corundum (Al2O3), interstitial tantalum (Ta_{i}), charge -1, spin 1, about C1 symmetry, nucleus: O with 4 Al at 1.78 to 1.90 Å, part of the defect, 2.94 Å from the atom with the most spin by hybrid DFT (HSE06) (remark: this charge is never the stable one; the ground state is unsure) => Np↑ − Np↓ in the atom's PAW sphere 0.030 electrons
monoclinic ZrO2, cobalt at the zirconium position (Co_{Zr}), charge -2, spin 3/2, about C1 symmetry, nucleus: O with 2 Zr at 1.97 to 2.09 Å and 1 Co at 2.06 Å, 2.06 Å from the atom with the most spin by hybrid DFT (HSE06) => Np↑ − Np↓ in the atom's PAW sphere 0.029 electrons